1. Zr2TiMo3N6 (P312), neutral molybdenum vacancy (site 2 of 3), 36-atom cell, from the pure elements: r2SCAN+D3(BJ) formation energy E_f 2.89 eV
2. Na4GaI5 (C2/m), (010) surface plane, 9.1 Å film: PBEsol ionization potential (IP) 5.08 eV
3. yttrium nickelate (R-3c): HSE06 highest spin moment of any atom 1.175 μB [observed: YNiO3 (phase not stated): ordered moment 0.7 μB (for Ni, Ni4+ site, contracted octahedra, neutron diffraction)]
4. Al5PAs2Sb2 (R3m): revM06 calculated widest band gap in the vicinity of the Fermi level 2.548 eV, calculated ε(lowest unoccupied) − ε(highest occupied) 2.548 eV
5. L12-ordered CoPt3, gold-for-platinum substitution, 1 in 24: r²SCAN (remark: doubtful) cell spin magnetic moment 23.36 μB
6. Ag2CuAl2 (R3m), (11-20) surface, 7.1 Å film: HISS (remark: doubtful: it includes the strain energy of another functional's geometry) γ_surf 1.02 J/m2
7. YFePdSi2 (I-4m2), neutral native iron interstitial, 25-atom cell: TM DOS within ~0.4 eV of E_F 0.586 states/eV per atom
8. Zn2Al7 (P-31m), (10-10) surface plane, 16.9 Å film: vdW-DF2 (remark: doubtful) DOS within ~0.2 eV of E_F 0.382 states/eV per atom
9. SrPd2Sb (Pnma), (100) surface plane, 11.6 Å film: HISS+SOC (remark: doubtful: it includes the strain energy of another functional's geometry) γ_surf 1.01 J/m2
10. Cu3Au-type PdCu3, ruthenium-for-copper substitution, 1 in 24: r²SCAN (remark: doubtful) DOS within ~0.4 eV of E_F 0.385 states/eV per atom, cell spin magnetic moment 2.66 μB, highest spin moment of any atom 1.773 μB
11. In3GaBi4 (P-43m), aluminum-for-gallium substitution, 1 in 4: PBEsol ΔE_sub 0.18 eV
12. delafossite LaCuO2 (R-3m), cadmium-for-copper substitution, 12.5% Cd: WC cell spin magnetic moment 1 μB, highest spin moment of any atom 0.351 μB
13. Pt5Ni, (010) film, about 12 Å thick, with Cu for the outermost Pt: r²SCAN calculated energy band gap 0.00 eV
14. CsLi2Sb (Pmmn), (100) surface plane, 9.5 Å film: HISS+SOC calculated smallest valence-to-conduction band gap at the same k-point 1.875 eV
15. Y2CoZn (P4/mmm), (110) surface plane, 4.8 Å film: HSE06 spin polarization around the Fermi energy -9.27 %, highest spin moment of any atom 1.754 μB
16. Ba9In4 (I4/m): HSE06 DOS within ~0.4 eV of E_F 1.003 states/eV per atom
17. Ti10Ga6C (P-31m), germanium-for-gallium substitution, 1 in 18: HISS DOS within ~0.4 eV of E_F 0.555 states/eV per atom
18. Sc4Cu2GaAl (R-3m): r²SCAN a-axis length 4.676 Å, lattice constant c 23.04 Å
19. Sc4HfAl2 (R-3m), (0001) surface plane, 14.5 Å film: MS1 (remark: doubtful: it includes the strain energy of another functional's geometry) γ_surf 1.21 J/m2
20. NbPt, thin film exposing the (100) face, about 9 Å thick: r²SCAN DOS within ~0.2 eV of E_F 0.992 states/eV per atom
21. potassium tribromide (R-3m): r²SCAN mean atomic volume 47.1 Å^3/atom
22. ScHf2ZrN4 (P2/m), neutral hafnium vacancy (site 1 of 2), 32-atom cell, from the pure elements: PET-MAD-S 1.6 (machine-learned potential) formation energy E_f 2.94 eV
23. MgCd4Se5, thin film exposing the (010) face, about 9 Å thick ({110} on the underlying cubic axes): GAM electron affinity 4.06 eV
24. MgLa2Zn (P4/mmm), (110) surface plane, 8.0 Å film: MACE-MPA-0 (machine-learned potential) γ_surf 0.72 J/m2
25. TlCr5Se8 (C2/m), neutral Se-on-Cr antisite (site 1 of 3), 28-atom cell: r2SCAN+rVV10 cell spin magnetic moment 28 μB, highest spin moment of any atom 3.137 μB
26. ScMn4P2 (P42/mnm): SevenNet-l3i5 (machine-learned potential) second-order elastic constant C44 87.28 GPa, Poisson's ratio from the Hill-averaged bulk and shear moduli 0.351, longitudinal sound speed in the polycrystalline material 6.694 km s⁻¹, shear sound speed (polycrystalline) 3.209 km s⁻¹, θ_D from the mean sound velocity 463.9 K
27. rock-salt zirconium carbide (Fm-3m), sulfur-for-carbon substitution, 1 in 16: HSE06 DOS within ~0.4 eV of E_F 0.140 states/eV per atom
28. SrPtAuAl5 (Imm2), (100) surface, 6.2 Å film: r²SCAN γ_surf 1.19 J/m2
29. V6IrAu (Pm-3), neutral Ir-on-Au antisite, 32-atom cell: LDA DOS within ~0.4 eV of E_F 1.044 states/eV per atom
30. L12 FePt3 (Pm-3m), Si substituting for Fe, 1 in 8: LDA (remark: not the ground state) DOS within ~0.4 eV of E_F 1.067 states/eV per atom, spin polarization around the Fermi energy -34.35 %, cell spin magnetic moment 28.55 μB, highest spin moment of any atom 3.122 μB
31. Ti4In (Immm), (010) surface plane, 3.9 Å film: r²SCAN WF 3.61 eV
32. GaBi2 (I4/mmm): LDA calculated energy band gap 0.00 eV